Simulation summary

r2SCAN+rVV10 gives near-interface V_O, SiO2 on Si-strained Si0.75Ge0.25(001) (0.9 Å into the Si0.75Ge0.25 from interface 1, total charge 0, reaction: among the atoms of Si-Si + NH3, a step that breaks N-H and forms Si-H) (remark: one path at one site in one model; not checked against measurements) a relative energy of the initial state (zero: separated neutral site and NH3 gas molecule) of -0.57 eV and a relative energy of the final state (zero: separated neutral site and NH3 gas molecule) of -0.95 eV.